{"formula": "LaOBr(001) on Cu2O(110)", "xc": "r2SCAN+rVV10", "shortest nearest-neighbour distance across the interface [Å]": 2.37, "dipole potential step across the interface [eV]": -1.04}
{"formula": "ErSb(100) on CuGaTe2(110)", "xc": "r2SCAN+rVV10", "shortest nearest-neighbour distance across the interface [Å]": 2.62, "dipole potential step across the interface [eV]": -0.493}